1. GeSe2 glass, reaction Ge-Se + HCl → Ge-Cl + H-Se of one molecule with one Ge-Se bond, empty glass, r(Ge–Se) = 2.4 Å, one bond chosen for a low product energy, attacked GeSe_4, leaving SeGe_2, angle to the bond 79°: r2SCAN+rVV10 (remark: a learned potential made the glass) q_Bader(attacked Ge) 0.99 e, Bader effective charge of the departing Se atom -0.50 e
2. GeSe glass, reaction Ge-Ge + H2O → Ge-OH + H-Ge of one molecule with one Ge-Ge bond, transition state, at a typical 2.47 Å Ge–Ge bond, attacked Ge bonded to 2 Se and 2 Ge, leaving Ge to 2 Se and 2 Ge at 91°, 102° and 151° to the bond: r2SCAN+rVV10 (remark: a learned potential made the glass) q_Bader(attacked Ge) 0.93 e, Bader effective charge of the departing Ge atom 0.56 e, Bader charge of the molecule-derived O -1.20 e, QTAIM charge of the transferred H atom 0.20 e